Simulation summary

compound  symmetry  case  functional  remark  specific surface energy [J m-2]  observed
Ge3C  P3m1  (11-20) surface, 7.2 Å slab  DFT-LDA  -  0.7  -
15R-ZnS  R3m  (11-20) surface, 5.8 Å slab  DFT (PBE)  -  0.4  -
lacunar spinel Mo4GaS8  F-43m  (001) surface, 9.7 Å slab  r²SCAN+D3(BJ)-ATM  doubtful: it includes the strain energy of another functional's geometry  0.6  -
HfNi2Si2  I4/mmm  (100) surface, 7.5 Å film  DFT (PBE)  -  2.2  -
GeSiO4  C2221  (110) surface, 10.0 Å film  MACE-MPA-0 (machine-learned potential)  -  1.1  -
FeMoSi2  P21  (001) surface, 9.4 Å film  DFT (PBE)  doubtful: it includes the strain energy of another functional's geometry  2.4  -
niccolite (NiAs)  -  (11-20) surface, 7.3 Å slab  vdW-DF-cx  doubtful: it includes the strain energy of another functional's geometry  1.3  -
KO3Br  R3m  (11-20) surface, 12.1 Å film  PBE+D3(BJ)  doubtful: it includes the strain energy of another functional's geometry  0.3  -
Cd2HgS2Se  P3m1  (11-20) surface, 8.5 Å film  PET-OMat-S (machine-learned potential)  -  0.2  -
Zn3SSeTe  P3m1  (11-20) surface, 4.1 Å slab  DFT (PBEsol)  doubtful: it includes the strain energy of another functional's geometry  0.3  -
HfZr2N3  I4/mmm  (110) surface, 9.2 Å slab  DFT (PBE)  -  1.4  -
ordered In0.5Al0.5N  Pna21  (100) surface, 14.4 Å slab  LAK  doubtful: it includes the strain energy of another functional's geometry  1.8  -
IrPtGe2  Pmn21  (100) surface, 3.7 Å slab  MACE-MPA-0 (machine-learned potential)  -  0.9  -
ordered SnS0.4Se0.6  R-3m  (11-20) surface, 6.3 Å slab  DFT (PBE)  -  0.4  -
scheelite-type BaWO4  -  (001) surface, 9.7 Å slab  optB88-vdW  doubtful: it includes the strain energy of another functional's geometry  0.6  -
L10 AuCu  P4/mmm  (110) surface, 12.3 Å film  DFT-LDA  doubtful: it includes the strain energy of another functional's geometry  1.6  -
Co2Ni2Cu  R-3m  (10-11) surface, 8.5 Å slab  DFT (PBEsol)  -  2.7  -
CoWP  Pnma  (001) surface, 13.4 Å film  r²SCAN+rVV10  doubtful: it includes the strain energy of another functional's geometry  2.9  -
corundum (Al2O3)  -  (10-11) surface, 7.9 Å slab  rigid-ion Morse (force field)  -  3.1  Al2O3 (R-3c): mean surface energy 1 J/m² (from equilibrium with liquid nickel, sessile drop)
CoTe  P63/mmc  (11-20) surface, 3.9 Å slab  DFT (PBEsol)  doubtful: it includes the strain energy of another functional's geometry  0.5  -
Cd3Hg3S3TeSe2  P31m  (10-10) surface, 6.4 Å slab  DFT (PBE)  doubtful: it includes the strain energy of another functional's geometry  0.2  -
CsBaI3  Pnma  (100) surface, 9.1 Å slab  PBEsol+D3(BJ)  doubtful: it includes the strain energy of another functional's geometry  0.2  -
NiCu5  C2/m  (010) surface, 5.4 Å slab  MACE-MPA-0 (machine-learned potential)  -  1.5  -
PtCuAl4  P4/mmm  (101) surface, 6.7 Å film  DFT (PBEsol)  -  1.3  -